Computed values

r2SCAN gives La2Ru3Ga9 in Cmcm a worst-axis resistivity scaling figure of merit ρ0 × λ of 39.0 ×10⁻¹⁶ Ω m². r2SCAN gives Sc2CoPd in P4/mmm, No. 123 a width of the hyperbolic region of 0.00 eV and an average interband ε₂ between 800 and 2500 nm of 19. r2SCAN gives Sr2Pd5Si3 in Ibam, No. 72 an ε2^inter(0.5 eV) of 110, an ε2^inter(0.75 eV) of 59, an ε2^inter(1 eV) of 34, an ε2^inter(1.25 eV) of 25, an ε2^inter(1.5 eV) of 22 and an ε2^inter(2 eV) of 11. r2SCAN gives MnNi2Pd in P4/mmm, No. 123 a worst-axis resistivity scaling figure of merit ρ0 × λ of 10.2 ×10⁻¹⁶ Ω m² and a transport spin polarization Pt of 53 %.